Relaxed structures from a DFT study of the etch step (*N)3Si(OH) + H2O(g) → (*N)2Si(OH)2 + *NH (H2O breaking the Si-N back bond) on amorphous Si3N4 with 4.3 NH2 and 4.3 NH per nm²

They can include metastable forms, forms that only their symmetry keeps from distorting, and reference structures, such as a clean host or a free molecule. Many lattices were held, and may come from another functional. Learned potentials proposed many of the starting structures, and made any amorphous part.

A slab (27 H, 45 N, 1 O and 31 Si atoms), relaxed in r2SCAN+rVV10 with the first 39 atoms held:
104
Lattice="10.7284 0 0 0.5929 10.8538 0 0 0 25" pbc="T T F"
H 2.188 4.547 6
H 5.754 2.33 6.18
H 10.494 4.261 6.169
H 3.997 7.335 6.398
H 6.981 8.052 6.418
H 3.483 2.948 6.589
H 6.258 10.457 6.727
H 5.228 4.859 6.786
Si 1.007 4.577 6.898
H 1.956 8.568 7.009
H 10.335 1.802 7.179
N 3.734 6.919 7.282
Si 5.192 1.868 7.478
N 3.711 2.662 7.536
N 8.811 6.255 7.483
H 2.967 10.382 7.474
N 5.474 0.144 7.553
H 8.732 0.884 7.606
H 11.187 8.916 7.608
N 0.959 6.191 7.706
Si 7.428 7.49 7.714
N 8.138 0.096 7.828
Si 4.791 5.75 7.882
Si 2.231 7.385 7.867
N 10.335 8.554 8.019
N 1.193 3.546 8.275
Si 10.277 6.88 8.401
N 3.258 10.443 8.433
Si 10.619 2.415 8.501
N 6.178 6.616 8.522
Si 6.697 0.455 8.707
N 6.376 2.136 8.839
Si 2.889 3.427 8.774
Si 9.291 9.658 8.783
Si 8.696 4.95 8.914
N 7.897 8.588 8.904
N 9.094 3.269 8.985
N 3.942 4.813 9.137
N 2.371 7.853 9.543
Si 2.262 0.795 9.615
N 0.539 1.133 9.555
Si 3.484 9.261 9.63
Si 7.497 3.029 9.838
N 9.798 5.967 9.786
N 7.274 4.741 9.893
N 3.08 2.259 9.995
N 4.978 8.628 9.998
Si 6.637 8.917 10.038
Si 6.422 6.199 10.215
N 7.101 10.531 10.344
N 9.644 10.515 10.314
Si 3.916 5.096 10.825
N 3.421 10.56 10.813
Si 10.525 0.262 10.89
Si 1.961 7.065 11.1
N 7.033 7.591 11.099
N 5.01 6.284 11.246
N 2.287 5.342 11.261
Si 10.035 5.743 11.445
N 7.793 2.459 11.457
Si 8.423 10.335 11.51
Si 3.65 2.449 11.622
N 4.625 3.794 11.605
Si 4.699 7.944 11.612
N 0.962 9.678 11.61
N 10.522 4.113 11.806
N 11.108 7.049 11.763
N 3.033 7.991 12.139
N 4.738 1.272 12.247
N 10.485 1.354 12.253
Si 9.442 2.769 12.269
Si 4.378 10.706 12.265
Si 1.455 4.255 12.381
Si 10.636 8.572 12.424
N 8.958 8.859 12.375
Si 6.454 1.776 12.545
H 5.087 4.015 12.484
N 8.729 6.024 12.515
Si 7.916 7.508 12.542
N 2.207 2.689 12.565
N 5.256 9.277 12.589
Si 2.141 9.358 12.836
N 7.385 0.386 12.896
Si 1.267 1.384 13.211
H 8.549 5.312 13.215
N 2.936 10.826 13.324
H 5.775 9.119 13.448
H 7.887 10.683 13.734
N 6.22 2.892 13.82
N 9.065 3.174 13.922
N 0.861 8.802 13.876
N 1.557 4.924 13.96
N 7.025 7.632 14.029
H 7.025 3.37 14.207
H 1.18 5.837 14.164
H 6.372 6.882 14.232
H 9.882 3.591 14.36
H 8.831 2.358 14.48
H 5.466 2.742 14.473
H 0.972 8.124 14.616
O 0.809 1.73 14.76
H 1.551 4.305 14.758
H 7.61 7.776 14.845
H 1.274 1.17 15.389

A slab (29 H, 45 N, 2 O and 31 Si atoms), relaxed in r2SCAN+rVV10 with the first 39 atoms held:
107
Lattice="10.7284 0 0 0.5929 10.8538 0 0 0 25" pbc="T T F"
H 2.188 4.547 6
H 5.754 2.33 6.18
H 10.494 4.261 6.169
H 3.997 7.335 6.398
H 6.981 8.052 6.418
H 3.483 2.948 6.589
H 6.258 10.457 6.727
H 5.228 4.859 6.786
Si 1.007 4.577 6.898
H 1.956 8.568 7.009
H 10.335 1.802 7.179
N 3.734 6.919 7.282
Si 5.192 1.868 7.478
N 3.711 2.662 7.536
N 8.811 6.255 7.483
H 2.967 10.382 7.474
N 5.474 0.144 7.553
H 8.732 0.884 7.606
H 11.187 8.916 7.608
N 0.959 6.191 7.706
Si 7.428 7.49 7.714
N 8.138 0.096 7.828
Si 4.791 5.75 7.882
Si 2.231 7.385 7.867
N 10.335 8.554 8.019
N 1.193 3.546 8.275
Si 10.277 6.88 8.401
N 3.258 10.443 8.433
Si 10.619 2.415 8.501
N 6.178 6.616 8.522
Si 6.697 0.455 8.707
N 6.376 2.136 8.839
Si 2.889 3.427 8.774
Si 9.291 9.658 8.783
Si 8.696 4.95 8.914
N 7.897 8.588 8.904
N 9.094 3.269 8.985
N 3.942 4.813 9.137
N 2.371 7.853 9.543
Si 2.262 0.794 9.618
N 0.54 1.138 9.558
Si 3.486 9.262 9.628
Si 7.498 3.027 9.841
N 9.799 5.962 9.785
N 7.273 4.738 9.893
N 3.08 2.258 9.994
N 4.978 8.627 10.004
Si 6.638 8.914 10.039
Si 6.425 6.198 10.218
N 7.095 10.53 10.341
N 9.639 10.532 10.312
Si 3.922 5.095 10.825
N 3.422 10.556 10.811
Si 10.521 0.279 10.893
Si 1.962 7.066 11.095
N 7.037 7.59 11.099
N 5.011 6.285 11.25
N 2.298 5.349 11.277
Si 10.034 5.741 11.446
N 7.793 2.45 11.463
Si 8.417 10.349 11.501
Si 3.65 2.449 11.621
N 4.634 3.79 11.596
Si 4.697 7.945 11.618
N 0.955 9.688 11.605
N 11.105 7.057 11.735
N 10.531 4.114 11.813
N 3.025 7.989 12.15
N 4.734 1.269 12.249
N 10.475 1.355 12.264
Si 9.444 2.78 12.285
Si 4.365 10.708 12.273
Si 1.458 4.265 12.394
Si 10.628 8.569 12.389
N 8.954 8.874 12.363
Si 6.445 1.786 12.541
H 5.092 4.006 12.48
N 8.716 6.021 12.499
Si 7.92 7.512 12.543
N 2.215 2.698 12.566
N 5.256 9.279 12.594
Si 2.134 9.369 12.828
N 7.373 0.387 12.916
Si 1.274 1.414 13.239
H 8.626 5.357 13.262
N 2.922 10.83 13.317
H 5.702 9.093 13.488
H 7.646 10.599 13.636
N 6.204 2.908 13.809
N 9.044 3.241 13.915
N 0.841 8.79 13.869
N 1.461 4.984 13.964
N 7.06 7.652 14.043
H 1.913 5.883 14.061
H 6.993 3.43 14.167
H 8.963 0.282 14.331
H 6.505 6.853 14.331
H 9.865 3.643 14.362
H 8.725 2.491 14.521
H 5.48 2.729 14.489
H 0.959 8.036 14.537
O 0.837 1.856 14.744
H 1.69 4.376 14.739
H 7.638 7.941 14.825
H 10.63 10.166 14.812
O 9.5 0.08 15.117
H 0.089 1.303 15.074

A slab (29 H, 45 N, 2 O and 31 Si atoms), relaxed in r2SCAN+rVV10 with the first 39 atoms held:
107
Lattice="10.7284 0 0 0.5929 10.8538 0 0 0 25" pbc="T T F"
H 2.188 4.547 6
H 5.754 2.33 6.18
H 10.494 4.261 6.169
H 3.997 7.335 6.398
H 6.981 8.052 6.418
H 3.483 2.948 6.589
H 6.258 10.457 6.727
H 5.228 4.859 6.786
Si 1.007 4.577 6.898
H 1.956 8.568 7.009
H 10.335 1.802 7.179
N 3.734 6.919 7.282
Si 5.192 1.868 7.478
N 3.711 2.662 7.536
N 8.811 6.255 7.483
H 2.967 10.382 7.474
N 5.474 0.144 7.553
H 8.732 0.884 7.606
H 11.187 8.916 7.608
N 0.959 6.191 7.706
Si 7.428 7.49 7.714
N 8.138 0.096 7.828
Si 4.791 5.75 7.882
Si 2.231 7.385 7.867
N 10.335 8.554 8.019
N 1.193 3.546 8.275
Si 10.277 6.88 8.401
N 3.258 10.443 8.433
Si 10.619 2.415 8.501
N 6.178 6.616 8.522
Si 6.697 0.455 8.707
N 6.376 2.136 8.839
Si 2.889 3.427 8.774
Si 9.291 9.658 8.783
Si 8.696 4.95 8.914
N 7.897 8.588 8.904
N 9.094 3.269 8.985
N 3.942 4.813 9.137
N 2.371 7.853 9.543
Si 2.261 0.795 9.617
N 0.54 1.136 9.557
Si 3.486 9.262 9.628
Si 7.499 3.027 9.841
N 9.797 5.966 9.785
N 7.274 4.738 9.893
N 3.078 2.259 9.997
N 4.978 8.626 10.003
Si 6.638 8.912 10.039
Si 6.425 6.198 10.218
N 7.095 10.529 10.341
N 9.64 10.529 10.313
Si 3.922 5.094 10.825
N 3.423 10.556 10.81
Si 10.522 0.277 10.894
Si 1.964 7.063 11.096
N 7.039 7.588 11.098
N 5.011 6.285 11.249
N 2.297 5.345 11.273
Si 10.033 5.739 11.443
N 7.796 2.45 11.462
Si 8.417 10.346 11.502
Si 3.65 2.45 11.624
N 4.635 3.79 11.597
Si 4.697 7.944 11.617
N 0.956 9.684 11.604
N 11.109 7.05 11.748
N 10.531 4.111 11.796
N 3.026 7.988 12.148
N 4.737 1.269 12.247
N 10.479 1.353 12.265
Si 9.448 2.78 12.283
Si 4.369 10.708 12.27
Si 1.453 4.26 12.391
Si 10.629 8.567 12.392
N 8.955 8.87 12.365
Si 6.448 1.787 12.541
H 5.093 4.006 12.481
N 8.719 6.019 12.501
Si 7.92 7.508 12.544
N 2.217 2.699 12.574
N 5.259 9.278 12.591
Si 2.137 9.369 12.825
N 7.375 0.386 12.915
Si 1.277 1.41 13.244
H 8.613 5.344 13.253
N 2.927 10.828 13.314
H 5.702 9.094 13.487
H 7.655 10.602 13.641
N 6.211 2.911 13.808
N 9.06 3.249 13.913
N 0.844 8.798 13.87
N 1.435 4.942 13.974
N 7.054 7.647 14.042
H 1.661 5.92 14.083
H 7.008 3.421 14.168
H 8.954 0.29 14.321
H 9.883 3.669 14.342
H 6.484 6.855 14.32
H 8.759 2.502 14.531
H 5.495 2.723 14.495
H 0.959 8.071 14.565
H 1.81 4.382 14.726
O 0.841 1.834 14.753
H 7.631 7.921 14.829
H 10.613 10.171 14.809
O 9.477 0.08 15.115
H 0.087 1.289 15.078

A slab (29 H, 45 N, 2 O and 31 Si atoms), relaxed in r2SCAN+rVV10 with the first 39 atoms held:
107
Lattice="10.7284 0 0 0.5929 10.8538 0 0 0 25" pbc="T T F"
H 2.188 4.547 6
H 5.754 2.33 6.18
H 10.494 4.261 6.169
H 3.997 7.335 6.398
H 6.981 8.052 6.418
H 3.483 2.948 6.589
H 6.258 10.457 6.727
H 5.228 4.859 6.786
Si 1.007 4.577 6.898
H 1.956 8.568 7.009
H 10.335 1.802 7.179
N 3.734 6.919 7.282
Si 5.192 1.868 7.478
N 3.711 2.662 7.536
N 8.811 6.255 7.483
H 2.967 10.382 7.474
N 5.474 0.144 7.553
H 8.732 0.884 7.606
H 11.187 8.916 7.608
N 0.959 6.191 7.706
Si 7.428 7.49 7.714
N 8.138 0.096 7.828
Si 4.791 5.75 7.882
Si 2.231 7.385 7.867
N 10.335 8.554 8.019
N 1.193 3.546 8.275
Si 10.277 6.88 8.401
N 3.258 10.443 8.433
Si 10.619 2.415 8.501
N 6.178 6.616 8.522
Si 6.697 0.455 8.707
N 6.376 2.136 8.839
Si 2.889 3.427 8.774
Si 9.291 9.658 8.783
Si 8.696 4.95 8.914
N 7.897 8.588 8.904
N 9.094 3.269 8.985
N 3.942 4.813 9.137
N 2.371 7.853 9.543
Si 2.262 0.791 9.617
N 0.541 1.138 9.558
Si 3.489 9.26 9.63
Si 7.496 3.033 9.841
N 9.799 5.966 9.784
N 7.274 4.745 9.89
N 3.085 2.254 9.987
N 4.98 8.621 9.999
Si 6.637 8.919 10.041
Si 6.426 6.205 10.219
N 7.1 10.532 10.35
N 9.643 10.518 10.31
Si 3.938 5.085 10.826
N 3.424 10.555 10.812
Si 10.522 0.266 10.889
Si 1.976 7.056 11.101
N 7.029 7.598 11.113
N 2.315 5.332 11.295
N 5.015 6.282 11.252
Si 10.027 5.742 11.439
N 7.795 2.478 11.462
Si 8.423 10.319 11.513
Si 3.677 2.443 11.601
N 4.664 3.781 11.583
Si 4.71 7.943 11.624
N 0.966 9.677 11.597
N 10.515 4.114 11.808
N 0.392 7.031 11.755
N 3.034 7.988 12.143
N 4.747 1.261 12.231
N 10.493 1.353 12.262
Si 9.436 2.764 12.273
N 8.986 8.846 12.344
Si 4.375 10.706 12.272
Si 1.439 4.231 12.361
Si 10.649 8.557 12.388
Si 6.461 1.749 12.544
N 2.241 2.702 12.549
H 5.131 3.982 12.467
N 8.719 6.017 12.507
Si 7.931 7.516 12.555
N 5.232 9.274 12.607
Si 2.145 9.367 12.823
N 7.319 0.315 12.891
Si 1.291 1.41 13.221
H 8.547 5.309 13.213
N 2.92 10.837 13.315
H 5.853 9.164 13.402
H 7.828 0.167 13.763
N 6.221 2.867 13.821
N 9.046 3.187 13.917
N 0.854 8.795 13.864
N 1.317 4.772 14.024
N 7.104 7.688 14.054
H 7.033 3.35 14.187
H 0.784 5.627 14.15
H 9.839 3.648 14.355
H 8.802 2.392 14.502
H 5.546 2.618 14.53
H 2.212 4.896 14.488
H 6.582 6.919 14.451
H 0.992 8.078 14.565
O 0.882 1.827 14.761
H 7.586 8.205 14.777
H 10.443 10.124 14.776
H 0.988 2.784 14.899
O 9.92 10.842 15.191
H 10.001 0.678 15.304

A slab (29 H, 45 N, 2 O and 31 Si atoms), relaxed in r2SCAN+rVV10 with the first 39 atoms held:
107
Lattice="10.7284 0 0 0.5929 10.8538 0 0 0 25" pbc="T T F"
H 2.188 4.547 6
H 5.754 2.33 6.18
H 10.494 4.261 6.169
H 3.997 7.335 6.398
H 6.981 8.052 6.418
H 3.483 2.948 6.589
H 6.258 10.457 6.727
H 5.228 4.859 6.786
Si 1.007 4.577 6.898
H 1.956 8.568 7.009
H 10.335 1.802 7.179
N 3.734 6.919 7.282
Si 5.192 1.868 7.478
N 3.711 2.662 7.536
N 8.811 6.255 7.483
H 2.967 10.382 7.474
N 5.474 0.144 7.553
H 8.732 0.884 7.606
H 11.187 8.916 7.608
N 0.959 6.191 7.706
Si 7.428 7.49 7.714
N 8.138 0.096 7.828
Si 4.791 5.75 7.882
Si 2.231 7.385 7.867
N 10.335 8.554 8.019
N 1.193 3.546 8.275
Si 10.277 6.88 8.401
N 3.258 10.443 8.433
Si 10.619 2.415 8.501
N 6.178 6.616 8.522
Si 6.697 0.455 8.707
N 6.376 2.136 8.839
Si 2.889 3.427 8.774
Si 9.291 9.658 8.783
Si 8.696 4.95 8.914
N 7.897 8.588 8.904
N 9.094 3.269 8.985
N 3.942 4.813 9.137
N 2.371 7.853 9.543
Si 2.262 0.792 9.618
N 0.54 1.135 9.556
Si 3.489 9.258 9.629
Si 7.496 3.033 9.841
N 9.794 5.971 9.783
N 7.273 4.744 9.886
N 3.071 2.262 10.002
N 4.98 8.62 9.998
Si 6.637 8.918 10.04
Si 6.426 6.203 10.218
N 7.097 10.532 10.348
N 9.64 10.517 10.31
Si 3.931 5.085 10.826
N 3.427 10.555 10.812
Si 10.516 0.268 10.884
Si 1.978 7.05 11.096
N 7.027 7.598 11.114
N 5.015 6.277 11.248
N 2.306 5.328 11.277
Si 10.028 5.742 11.434
N 7.793 2.484 11.465
Si 8.419 10.318 11.513
Si 3.658 2.445 11.625
N 4.64 3.784 11.605
Si 4.715 7.938 11.621
N 0.967 9.686 11.602
N 10.521 4.114 11.786
N 0.394 7.033 11.752
N 3.037 7.984 12.138
N 4.744 1.266 12.242
N 10.477 1.359 12.254
Si 9.435 2.783 12.27
N 8.987 8.846 12.341
Si 4.386 10.703 12.266
Si 1.435 4.245 12.379
Si 10.651 8.558 12.384
Si 6.463 1.753 12.543
H 5.123 3.991 12.477
N 8.712 6.009 12.495
N 2.22 2.697 12.592
Si 7.936 7.512 12.552
N 5.237 9.268 12.606
Si 2.153 9.361 12.819
N 7.312 0.314 12.889
Si 1.262 1.382 13.203
H 8.617 5.338 13.251
N 2.935 10.832 13.314
H 5.868 9.161 13.392
H 7.809 0.144 13.766
N 6.244 2.877 13.818
N 9.091 3.217 13.92
N 0.86 8.788 13.863
N 1.316 4.868 13.989
H 1.014 5.832 14.06
N 7.119 7.686 14.057
H 7.052 3.39 14.153
H 9.933 3.606 14.346
H 8.787 2.448 14.51
H 5.587 2.642 14.548
H 6.62 6.91 14.468
H 2.121 4.723 14.586
H 0.998 8.061 14.554
O 0.74 1.65 14.753
H 7.597 8.224 14.767
H 10.344 10.016 14.775
H 9.842 0.601 15.182
O 9.799 10.721 15.183
H 1.411 1.418 15.402

A slab (29 H, 45 N, 2 O and 31 Si atoms), relaxed in r2SCAN+rVV10 with the first 39 atoms held:
107
Lattice="10.7284 0 0 0.5929 10.8538 0 0 0 25" pbc="T T F"
H 2.188 4.547 6
H 5.754 2.33 6.18
H 10.494 4.261 6.169
H 3.997 7.335 6.398
H 6.981 8.052 6.418
H 3.483 2.948 6.589
H 6.258 10.457 6.727
H 5.228 4.859 6.786
Si 1.007 4.577 6.898
H 1.956 8.568 7.009
H 10.335 1.802 7.179
N 3.734 6.919 7.282
Si 5.192 1.868 7.478
N 3.711 2.662 7.536
N 8.811 6.255 7.483
H 2.967 10.382 7.474
N 5.474 0.144 7.553
H 8.732 0.884 7.606
H 11.187 8.916 7.608
N 0.959 6.191 7.706
Si 7.428 7.49 7.714
N 8.138 0.096 7.828
Si 4.791 5.75 7.882
Si 2.231 7.385 7.867
N 10.335 8.554 8.019
N 1.193 3.546 8.275
Si 10.277 6.88 8.401
N 3.258 10.443 8.433
Si 10.619 2.415 8.501
N 6.178 6.616 8.522
Si 6.697 0.455 8.707
N 6.376 2.136 8.839
Si 2.889 3.427 8.774
Si 9.291 9.658 8.783
Si 8.696 4.95 8.914
N 7.897 8.588 8.904
N 9.094 3.269 8.985
N 3.942 4.813 9.137
N 2.371 7.853 9.543
Si 2.262 0.794 9.618
N 0.54 1.137 9.558
Si 3.486 9.262 9.628
Si 7.499 3.027 9.841
N 9.799 5.963 9.784
N 7.273 4.738 9.893
N 3.08 2.258 9.995
N 4.978 8.626 10.002
Si 6.637 8.913 10.039
Si 6.425 6.198 10.218
N 7.094 10.529 10.341
N 9.639 10.53 10.313
Si 3.922 5.094 10.825
N 3.422 10.556 10.81
Si 10.521 0.278 10.894
Si 1.963 7.065 11.095
N 7.038 7.589 11.098
N 5.011 6.285 11.249
N 2.297 5.348 11.273
Si 10.034 5.74 11.445
N 7.794 2.451 11.463
Si 8.416 10.347 11.501
Si 3.65 2.449 11.623
N 4.633 3.79 11.598
Si 4.696 7.945 11.617
N 0.954 9.687 11.606
N 11.106 7.054 11.74
N 10.532 4.113 11.809
N 3.025 7.988 12.15
N 4.736 1.268 12.249
N 10.476 1.355 12.265
Si 9.446 2.781 12.285
Si 4.367 10.708 12.271
Si 1.458 4.263 12.393
Si 10.627 8.568 12.391
N 8.953 8.871 12.364
Si 6.447 1.786 12.542
H 5.092 4.006 12.482
N 8.718 6.02 12.5
Si 7.918 7.509 12.544
N 2.216 2.698 12.569
N 5.257 9.278 12.592
Si 2.134 9.368 12.828
N 7.375 0.386 12.915
Si 1.276 1.412 13.241
H 8.618 5.35 13.257
N 2.924 10.829 13.316
H 5.702 9.091 13.486
H 7.655 10.601 13.64
N 6.209 2.908 13.811
N 9.051 3.246 13.916
N 0.842 8.791 13.87
N 1.463 4.973 13.966
N 7.052 7.645 14.041
H 1.848 5.903 14.06
H 7.002 3.425 14.168
H 8.967 0.284 14.321
H 6.492 6.848 14.322
H 9.874 3.656 14.353
H 8.743 2.496 14.528
H 5.495 2.72 14.499
H 0.959 8.044 14.545
O 0.84 1.847 14.748
H 1.757 4.377 14.728
H 7.626 7.93 14.827
H 10.624 10.164 14.814
O 9.492 0.079 15.115
H 0.091 1.295 15.077

A slab (29 H, 45 N, 2 O and 31 Si atoms), relaxed in r2SCAN+rVV10 with the first 39 atoms held:
107
Lattice="10.7284 0 0 0.5929 10.8538 0 0 0 25" pbc="T T F"
H 2.188 4.547 6
H 5.754 2.33 6.18
H 10.494 4.261 6.169
H 3.997 7.335 6.398
H 6.981 8.052 6.418
H 3.483 2.948 6.589
H 6.258 10.457 6.727
H 5.228 4.859 6.786
Si 1.007 4.577 6.898
H 1.956 8.568 7.009
H 10.335 1.802 7.179
N 3.734 6.919 7.282
Si 5.192 1.868 7.478
N 3.711 2.662 7.536
N 8.811 6.255 7.483
H 2.967 10.382 7.474
N 5.474 0.144 7.553
H 8.732 0.884 7.606
H 11.187 8.916 7.608
N 0.959 6.191 7.706
Si 7.428 7.49 7.714
N 8.138 0.096 7.828
Si 4.791 5.75 7.882
Si 2.231 7.385 7.867
N 10.335 8.554 8.019
N 1.193 3.546 8.275
Si 10.277 6.88 8.401
N 3.258 10.443 8.433
Si 10.619 2.415 8.501
N 6.178 6.616 8.522
Si 6.697 0.455 8.707
N 6.376 2.136 8.839
Si 2.889 3.427 8.774
Si 9.291 9.658 8.783
Si 8.696 4.95 8.914
N 7.897 8.588 8.904
N 9.094 3.269 8.985
N 3.942 4.813 9.137
N 2.371 7.853 9.543
Si 2.253 0.784 9.638
N 0.536 1.146 9.574
Si 3.499 9.255 9.627
Si 7.466 3.05 9.827
N 9.812 5.967 9.785
N 7.275 4.753 9.872
N 3.058 2.263 9.999
N 4.999 8.624 9.988
Si 6.662 8.914 10.054
Si 6.442 6.208 10.208
N 9.668 10.434 10.303
N 7.123 10.532 10.346
Si 3.939 5.088 10.832
N 3.442 10.549 10.831
Si 10.493 0.292 10.889
Si 1.998 7.069 11.136
N 7.102 7.567 11.08
N 5.031 6.284 11.247
N 2.328 5.325 11.363
Si 10.08 5.778 11.439
N 7.702 2.556 11.462
N 4.703 3.777 11.542
Si 8.449 10.329 11.519
Si 3.713 2.438 11.578
Si 4.714 7.938 11.598
N 0.995 9.806 11.73
N 10.535 4.126 11.795
N 0.409 7.103 11.757
N 10.171 1.399 12.142
N 4.8 1.257 12.169
Si 9.333 2.871 12.238
N 3.065 8.028 12.153
Si 4.508 10.659 12.214
H 5.138 3.987 12.439
Si 1.445 4.156 12.415
N 8.995 8.874 12.429
Si 6.463 1.796 12.544
N 8.789 6.04 12.53
Si 7.953 7.511 12.546
Si 10.69 8.618 12.474
N 5.41 9.238 12.505
N 2.346 2.664 12.642
N 7.399 0.409 12.879
Si 2.214 9.436 12.895
H 10.325 1.004 13.064
H 8.588 5.32 13.215
H 5.769 9.059 13.44
N 3.239 10.73 13.453
H 7.947 10.737 13.74
Si 2.276 1.498 13.936
N 6.163 2.836 13.864
N 9.021 3.288 13.899
N 0.944 8.813 13.918
N 7.04 7.582 14.029
N 1.261 4.68 14.071
H 0.778 5.565 14.187
H 6.435 6.789 14.216
H 6.87 3.435 14.259
H 9.831 3.73 14.326
H 5.336 2.689 14.431
H 8.67 2.554 14.502
H 2.12 4.709 14.611
H 1.085 8.099 14.62
O 0.845 1.487 14.734
H 7.612 7.746 14.85
H 0.558 2.386 14.946
O 3.443 2.015 15.001
H 3.546 1.429 15.758

A slab (29 H, 45 N, 2 O and 31 Si atoms), relaxed in r2SCAN+rVV10 with the first 39 atoms held:
107
Lattice="10.7284 0 0 0.5929 10.8538 0 0 0 25" pbc="T T F"
H 2.188 4.547 6
H 5.754 2.33 6.18
H 10.494 4.261 6.169
H 3.997 7.335 6.398
H 6.981 8.052 6.418
H 3.483 2.948 6.589
H 6.258 10.457 6.727
H 5.228 4.859 6.786
Si 1.007 4.577 6.898
H 1.956 8.568 7.009
H 10.335 1.802 7.179
N 3.734 6.919 7.282
Si 5.192 1.868 7.478
N 3.711 2.662 7.536
N 8.811 6.255 7.483
H 2.967 10.382 7.474
N 5.474 0.144 7.553
H 8.732 0.884 7.606
H 11.187 8.916 7.608
N 0.959 6.191 7.706
Si 7.428 7.49 7.714
N 8.138 0.096 7.828
Si 4.791 5.75 7.882
Si 2.231 7.385 7.867
N 10.335 8.554 8.019
N 1.193 3.546 8.275
Si 10.277 6.88 8.401
N 3.258 10.443 8.433
Si 10.619 2.415 8.501
N 6.178 6.616 8.522
Si 6.697 0.455 8.707
N 6.376 2.136 8.839
Si 2.889 3.427 8.774
Si 9.291 9.658 8.783
Si 8.696 4.95 8.914
N 7.897 8.588 8.904
N 9.094 3.269 8.985
N 3.942 4.813 9.137
N 2.371 7.853 9.543
Si 2.253 0.783 9.636
N 0.537 1.149 9.578
Si 3.499 9.255 9.627
Si 7.464 3.052 9.826
N 9.809 5.969 9.785
N 7.273 4.754 9.869
N 3.066 2.26 9.991
N 4.999 8.622 9.988
Si 6.661 8.913 10.055
Si 6.443 6.21 10.209
N 9.666 10.437 10.303
N 7.122 10.534 10.345
Si 3.938 5.088 10.833
N 3.443 10.549 10.827
Si 10.492 0.293 10.892
Si 1.996 7.071 11.138
N 7.105 7.567 11.079
N 5.031 6.284 11.247
N 2.325 5.326 11.357
Si 10.076 5.781 11.439
N 7.686 2.57 11.47
Si 8.448 10.326 11.52
Si 3.697 2.436 11.576
N 4.695 3.778 11.57
Si 4.71 7.938 11.599
N 0.996 9.807 11.729
N 10.53 4.13 11.792
N 0.406 7.104 11.759
N 10.15 1.395 12.146
N 4.791 1.258 12.169
Si 9.332 2.877 12.245
N 3.062 8.03 12.155
Si 4.5 10.656 12.215
Si 1.442 4.153 12.412
N 8.994 8.876 12.43
Si 6.454 1.789 12.528
H 5.047 4.014 12.495
N 8.775 6.034 12.52
Si 7.951 7.513 12.549
Si 10.69 8.621 12.477
N 5.41 9.238 12.502
N 2.323 2.652 12.621
N 7.379 0.401 12.88
Si 2.213 9.443 12.903
H 10.365 1.033 13.069
H 8.64 5.354 13.259
H 5.754 9.057 13.442
N 3.238 10.737 13.448
H 7.929 10.721 13.736
N 6.189 2.821 13.911
N 9.048 3.293 13.914
N 0.941 8.82 13.919
Si 2.301 1.505 13.959
N 7.048 7.59 14.033
H 6.967 3.45 14.096
N 1.269 4.694 14.062
H 0.819 5.598 14.171
H 9.888 3.714 14.308
H 6.46 6.794 14.253
H 8.748 2.534 14.516
H 4.129 2.574 14.604
H 2.12 4.693 14.614
H 1.073 8.129 14.644
O 0.877 1.478 14.762
H 6.013 2.293 14.762
H 7.603 7.818 14.849
O 3.438 2.04 15.021
H 0.666 2.339 15.141
